{"compound": "Sc2AlN3", "space_group": "P-3m1", "method": "GW (G0W0@LDA)", "computed energy band gap [eV]": 1.4}
{"compound": "Si5C4Ge", "space_group": "I-4", "system": "-0.5% biaxial strain in the (001) plane", "method": "PBE", "computed energy band gap [eV]": 0.9}
{"compound": "Mg2CdZnO4", "space_group": "P4/mmm", "system": "-1.5% biaxial strain in the (100) plane, other dimensions held", "method": "WC", "computed energy band gap [eV]": 0.2}
{"compound": "trigonal trimagnesium diantimonide", "method": "PBE+D3", "remark": "doubtful: the gap is so narrow that the bands may be crossed or inverted", "computed energy band gap [eV]": 0.1, "experimental value": "band gap 0.82 eV (hexagonal)"}
{"compound": "cubic calcium difluoride", "system": "+1% biaxial strain in the (001) plane", "method": "WC", "computed energy band gap [eV]": 7.2, "experimental value": "unstrained CaF2 (Fm-3m): band gap 11.6 eV (band edge from absorption shoulder above the 11.2 eV exciton peak, VUV optical spectroscopy)"}
{"compound": "InGaAl2Se6", "space_group": "R3", "system": "+1% uniaxial strain along [11-20]", "method": "HSE06@PBE", "remark": "doubtful: the step to a band edge, which was taken from another method's bands, may not hold here", "computed energy band gap [eV]": 0.9}
{"compound": "GaSe (gallium monoselenide)", "system": "free-standing 2D crystal", "method": "HSE06", "computed energy band gap [eV]": 2.7}
{"compound": "CuMnV2Se7", "space_group": "C2", "system": "on the lattice of CuMnV2S7", "method": "vdW-DF-C09", "computed energy band gap [eV]": 0.0}
{"compound": "Na6PBi", "space_group": "R-3m", "system": "+3.6% biaxial strain in the (0001) plane, other dimensions held", "method": "PBEsol", "computed energy band gap [eV]": 0.0}
{"compound": "InAlS3", "space_group": "Cm", "system": "-1% uniaxial strain along [010]", "method": "LDA", "computed energy band gap [eV]": 0.9}
{"compound": "BaPO3", "space_group": "P2_1/c", "system": "+1.5% uniaxial strain along [100]", "method": "PBE", "computed energy band gap [eV]": 5.3}
{"compound": "rutile (titanium(IV) oxide)", "system": "+4.5% uniaxial strain along [110], other dimensions held", "method": "GFN1-xTB (tight binding)", "computed energy band gap [eV]": 1.5, "experimental value": "unstrained TiO2 (rutile, P42/mnm): band gap 3.1 eV (bulk)"}